With GAM, we obtain for ZrHf3TaCo (space group Imm2, No. 44) a density of states within about 0.4 eV of the Fermi level of 1.067 states/eV per atom, a spin polarisation near the Fermi level of -1.25 % and a largest spin moment on one atom of 0.959 μB.
With r2SCAN+rVV10, we obtain for a neutral Fe-on-Ni antisite (site 4 of 4) in Fe4Co5Ni7 (space group P2/m) (32-atom cell, from the pure elements) (remark: doubtful: it includes the strain energy of another functional's geometry) a formation energy of 0.31 eV.
With MACE-MPA-0 (machine-learned potential), we obtain for Mg2ScZn (space group P4mm, No. 99) a volume of 20.5 Å³/atom.
With HISS, we obtain for Ni2In3 (space group P-3m1, No. 164) a density of states within about 0.4 eV of the Fermi level of 0.239 states/eV per atom.
Calculations on delta-Pd2Al3 with GGA-PBEsol yield a density of states within about 0.2 eV of the Fermi level of 0.231 states/eV per atom.
With LDA, we obtain for a Sc4AsTe3(100) slab (space group I4/mmm, No. 139) (14.2 Å film) a work function of 3.66 eV.
With PET-OMat-S (machine-learned potential), we obtain for a L12 TiPd3(311) slab (space group Pm-3m, No. 221) (5.8 Å film) a surface energy of 1.82 J/m2.
With GGA-PBEsol, we obtain for the (010) surface of Hg2Zn3Se4Te (space group Imm2) (8.4 Å film) an ionization energy of 4.86 eV.
With HSE, we obtain for a neutral zinc vacancy (VZn) (site 1 of 4) in Mg3RuZn8 (space group P3m1, No. 156) (36-atom cell, from the pure elements) (remark: doubtful: it includes the strain energy of another functional's geometry) a formation energy of 0.74 eV.
Calculations on Hf2Co3Si4 (space group P21/c, No. 14) with r²SCAN yield a density of states within about 0.4 eV of the Fermi level of 0.460 states/eV per atom.
With r²SCAN, we obtain for a (100)-oriented film of FePd2Cu (about 8 Å thick ({110} on the underlying tetragonal axes), with Zn for the outermost Cu) a work function of 4.52 eV.
Calculations on filled skutterudite BaFe4Sb12 with TM yield a density of states within about 0.4 eV of the Fermi level of 0.610 states/eV per atom, a spin polarisation near the Fermi level of -64.43 % and a largest spin moment on one atom of 0.632 μB.